Calculated properties

Within rigid-ion Morse (force field), Ca4SnSiO8 (Cmmm, #65) is found to have an atomic volume of 12 Å3/atom.
MgSnGeO5 (C2/c, #15) was studied in r²SCAN, where its average Mg-site bond length (5 nearest neighbors) equals 2.190 Å.
Cu2HfSSe2 (C2/m, #12) (-2.4% uniaxial strain along [010]) was studied in BEEF-vdW, where its atomic volume equals 21 Å3/atom.
Within GGA-PBEsol, Ru5Ge (Cmmm, #65) is found to have an atomic volume of 14 Å3/atom.
VNbO4 (P21/m, #11) (+4.5% shear strain between [001] and [100]) was studied in PET-OMat-S (machine-learned potential), where its strain energy Es equals 1.940 meV/atom and its shear component of the stress tensor equals 0.761 GPa.
MoCr5 (Cmmm, #65) was studied in GGA-PBEsol, where its formation enthalpy equals 0.1 eV per atom.
Within DD-RSH-CAM, LuAgO2 (P63/mmc, #194) (+3.38% shear strain between [0001] and [1-100]) is found to have a calculated lowest direct band-gap energy E_dir of 4.953 eV.
ZrCrAl6 (P4/mmm, #123) was studied in r²SCAN, where its DOS near EF (about ±0.2 eV) equals 0.322 states/eV per atom, its spin polarization P close to the Fermi level equals -25.10 % and its largest on-site spin moment equals 2.912 Bohr magnetons.
HgFeRh4Al2 (P4/mmm) was studied in r2SCAN+SOC, where its magnetization M equals 0.6 μB/atom.
C3H3IN2O3 (P21/m, #11) was studied in HSE06+D3, where its average I-site bond length (first coordination sphere) equals 2.039 Å.
PAt3 (R-3, #148) was studied in r2SCAN+D3(BJ), where its K0 equals 9 GPa.
Ca2NiN2 (C2/m, #12) (+0.5% uniaxial strain along [010]) was studied in DFT-LDA, where its DOS near EF (about ±0.2 eV) equals 0.413 states/eV per atom.